When a neutral missing boron atom (v_{B}) in Y2B5 in #14 (in the boron-rich limit, 4e position at fractional coordinates 0.31, 0.5, 0.96) is calculated with DFT-r2SCAN, the defect formation energy without geometry optimisation is 3.07 eV.
We ran DFT-r2SCAN on a neutral missing lanthanum atom (v_{La}) in LaIrIn in #189 (La-rich regime) and found that its defect formation energy without geometry optimisation is 4.31 eV and its ΔM_net is 0.0 μ_B.